r2SCAN meta-GGA run on KAu2As in P4/nmm finished: total magnetic moment per atom = 0.00 μB/atom
r2SCAN+rVV10 run on RbFeSe2 in I-42d finished: total magnetic moment per atom = 0.00 μB/atom
DFT (PBEsol) run on Li₄Ag₂Te₃ in P3̄m1 finished: total magnetic moment per atom = 0.00 μB/atom
r2SCAN meta-GGA run on sodium azide in I4/mcm finished: total magnetic moment per atom = 0.00 μB/atom